DFT results

1. hydroxylated α-Al2O3(0001), with 15.3 bridging OH per nm², Al atom (in C2H5Al; bonded to C, and to 3 O of the surface) of the adsorbed product of the step O-H* + O-AlEt2* → (O)2AlEt* + C2H6 (earlier: AlEt3 monomer binds at O-H and loses Et as C2H6), coverage 0.73 per nm²: PBEsol ΔSCF on r2SCAN+rVV10 geometries (remark: not checked against measurements; the product may have lower forms) ΔE_B(Al 2p3/2) vs. gas-phase Al(C2H5)3 (Al bonded to 3 C) -1.70 eV